formula & space group & system & method & result & experiment \\
\hline
cubic perovskite F$_3$NiTl & - & - & r2SCAN+U & theoretical density 7.78 g/cm³; energy above the convex hull of competing phases -8 meV per atom & - \\
Li2Ni3CuSi2 & P-4m2 & - & DFT (r2SCAN) & theoretical density 6.06 g/cm³; energy above the convex hull of competing phases 11 meV per atom; cohesive energy (E$_{coh}$) 4.20 eV atom⁻¹; DOS(E$_F$) 0.46 per eV per atom & - \\
tellurium trioxide (TeO$_3$) & R$\bar{3}$ & - & DFT (PBE) & theoretical density 4.27 g/cm³; energy above the convex hull of competing phases -10 meV per atom; cohesive energy (E$_{coh}$) 3.72 eV atom⁻¹ & TeO3 (α): density 5.08 g/cm³ \\
LaCuOTe & P4/nmm & - & r2SCAN+rVV10 & theoretical density 7.15 g/cm³; energy above the convex hull of competing phases 5 meV per atom; cohesive energy (E$_{coh}$) 5.53 eV atom⁻¹ & - \\
AlB$_2$Ti$_3$ & Pmmm & - & DFT (r2SCAN) & theoretical density 4.28 g/cm³; energy above the convex hull of competing phases 41 meV per atom; cohesive energy (E$_{coh}$) 5.71 eV atom⁻¹; DOS(E$_F$) 0.40 per eV per atom & - \\
B$_2$Ir$_3$Th & P6/mmm & - & DFT (r2SCAN) & theoretical density 16.49 g/cm³; energy above the convex hull of competing phases 15 meV per atom; cohesive energy (E$_{coh}$) 7.36 eV atom⁻¹; DOS(E$_F$) 0.30 per eV per atom & - \\
BaLi$_2$Sn & Fm$\bar{3}$m & - & DFT (r2SCAN) & theoretical density 4.34 g/cm³; energy above the convex hull of competing phases 50 meV per atom; cohesive energy (E$_{coh}$) 2.63 eV atom⁻¹; DOS(E$_F$) 0.08 per eV per atom & - \\
Ba$_2$ClInO$_3$ & P4/nmm & - & DFT (r2SCAN) & theoretical density 5.80 g/cm³; energy above the convex hull of competing phases -32 meV per atom; cohesive energy (E$_{coh}$) 4.91 eV atom⁻¹ & - \\
NaGaTi2O6 & Amm2 & no spin & DFT (r2SCAN) & theoretical density 3.90 g/cm³; cohesive energy (E$_{coh}$) 5.82 eV atom⁻¹ & - \\
rubidium lithium tungsten bromide Rb2LiWBr6 & P-6m2, hexagonal & - & DFT (r2SCAN) & theoretical density 4.47 g/cm³; energy above the convex hull of competing phases 52 meV per atom; cohesive energy (E$_{coh}$) 3.26 eV atom⁻¹ & - \\
Na3SbS4 & I-43m & - & DFT (r2SCAN) & theoretical density 2.87 g/cm³; energy above the convex hull of competing phases 5 meV per atom; cohesive energy (E$_{coh}$) 3.13 eV atom⁻¹ & - \\
EuB2S4 & I422 & - & r2SCAN+rVV10 & theoretical density 3.85 g/cm³; energy above the convex hull of competing phases -20 meV per atom; cohesive energy (E$_{coh}$) 4.99 eV atom⁻¹ & - \\
KH4BO4 & I-4 & - & r2SCAN+rVV10 & theoretical density 1.97 g/cm³; energy above the convex hull of competing phases 46 meV per atom; cohesive energy (E$_{coh}$) 4.42 eV atom⁻¹ & - \\
BaFe$_2$O$_8$P$_2$ & P1 & - & r2SCAN+U & theoretical density 4.51 g/cm³ & - \\
KGe2I5 & I4/mcm & - & r2SCAN+rVV10 & theoretical density 4.66 g/cm³; energy above the convex hull of competing phases 56 meV per atom; cohesive energy (E$_{coh}$) 2.64 eV atom⁻¹ & - \\
Pd$_2$Si$_2$Sr & I4/mmm & - & DFT (r2SCAN) & theoretical density 6.40 g/cm³; cohesive energy (E$_{coh}$) 4.63 eV atom⁻¹; DOS(E$_F$) 0.54 per eV per atom & - \\